Computed values

Calculations on Al₃B₃N₃SbP₂ (space group P6̄2m, No. 189) with DFT (r2SCAN) (remark: doubtful) yield a density of states within about 0.4 eV of the Fermi level of 0.043 states/eV per atom.

Calculations on the (010) surface of PtPdGe2 (space group Pmc21) (18.4 Å film) with DFT (PBEsol) yield a mean distance to the nearest neighbour of 2.471 Å, a distance between the film's outermost nuclei of 17.09 Å and a shortest distance between two atoms of 2.432 Å.

With HSE06@PBE, we obtain for a sheet of monoclinic InSe (space group C2/m) (1 layer) an ionization energy of 5.83 eV.

Calculations on a nanosheet of Bi₃Sb₂AsSe₃Te₆ with DFT (PBEsol) (remark: doubtful) yield an ionization energy of 5.49 eV.

Calculations on LiNS3 (space group R-3c) with DFT (PBE) (remark: doubtful: it includes the strain energy of another functional's geometry) yield an energy of formation of 0.08 eV/atom.

Calculations on the Li₃Sb (110) surface (space group Fm3̄m, No. 225) (9.3 Å slab) with TPSS yield an electron affinity of 2.74 eV. Measurements on Li3Sb (hexagonal, P63/mmc) find an electron affinity of 2.9 eV (n-type photocathode).

With PET-OMat-S (machine-learned potential), we obtain for NiCuAl (space group Cm, No. 8) (remark: without LO-TO splitting) a top optical phonon of 335 cm-1.

Calculations on a sheet of WMoS2Te2 (space group Cm) (2 layers) with r²SCAN+D3(BJ) yield a mean distance to the nearest neighbour of 2.506 Å, a height between the outermost atoms of 10.60 Å and a mean spacing of the layers of 6.909 Å.

With DFT (r2SCAN), we obtain for the VCoSi (010) surface (space group Pnma, No. 62) (3.5 Å slab) (remark: doubtful) a density of states within about 0.2 eV of the Fermi level of 0.678 states/eV per atom.

Calculations on a neutral Al_Cu center (site 2 of 3) in PtCu₃Al₈ (space group C222, No. 21) (supercell of 36 atoms) with DFT (PBEsol) yield a mean outward shift of the defect site's first shell of neighbours of 0.072 Å and a largest shift of a host atom of 0.108 Å.

With DFT (PBEsol), we obtain for a neutral Sc-on-In antisite in Y2ScInN4 (space group R3m) (32-atom cell) a mean outward shift of the defect site's first shell of neighbours of -0.049 Å and a largest shift of a host atom of 0.059 Å.

Calculations on Si substituting for Sb in K2Sb2Al2O7 (space group P-3m1) (1 in 4) with DFT (r2SCAN) yield a net spin moment of the cell of 1 μB and a largest spin moment on one atom of 0.087 μB.

Calculations on a neutral V_Sn center in Na₄SnO₄ (space group P1̄, No. 2) (supercell of 36 atoms) with DFT (r2SCAN) (remark: doubtful) yield a calculated widest gap near the Fermi level of 1.024 eV.

Calculations on the (110) surface of IrO2 (space group P42/mnm) (12.8 Å film) with DFT (r2SCAN) yield a work function of 6.04 eV.

With DFT (PBE), we obtain for the (100) surface of TiVO4 (space group I-4m2) (3.8 Å film) a surface energy of 0.39 J/m2.

Calculations on SnSi₂ (space group Imm2, No. 44) with DFT (PBE) yield an energy of formation of 0.12 eV/atom.

With DFT (PBE), we obtain for a neutral Si vacancy in ScInSi2O7 (space group C2) (33-atom cell) a calculated widest gap near the Fermi level of 2.739 eV and a calculated gap between filled and empty levels of 0.000 eV.

Calculations on TiPdAlAs (space group Pmn21) with DFT (LDA) (remark: doubtful: it includes the strain energy of another functional's geometry) yield an energy of formation of -0.53 eV/atom.

With DFT (PBE), we obtain for the InCu₃O₂ (100) surface (space group P2, No. 3) (9.1 Å slab) a work function of 3.96 eV.

With HSE06@PBE, we obtain for the CuPt-ordered GaP₀.₅As₀.₅ (112̄0) surface (7.8 Å slab) a calculated band gap of 1.68 eV. As measured, bulk GaP0.5As0.5 (alloy, F-43m) has a band gap of 2.05 eV.

Calculations on a neutral Vac_Nb center in NbVO₄ (space group I4₁md, No. 109) (supercell of 36 atoms) with DFT (PBEsol) yield a density of states within about 0.4 eV of the Fermi level of 0.312 states/eV per atom, a spin polarisation near the Fermi level of 75.56 %, a net spin moment of the cell of 7 μB and a largest spin moment on one atom of 1.229 μB.

With DFT (PBEsol), we obtain for TiTaC₂ (space group R3̄m, No. 166) a lattice constant a of 3.097 Å and a lattice constant c of 30.20 Å.

Calculations on a P_Se center in a sheet of WSeTe (on 1 of 12 sublattice sites) with r²SCAN+D3(BJ)-ATM (remark: doubtful: it includes the strain energy of another functional's geometry) yield a substitution energy of 1.31 eV.

Calculations on the CoNiAl₂ (001) surface (space group P2₁, No. 4) (18.3 Å slab) with DFT (r2SCAN) yield a surface energy of 2.70 J/m2.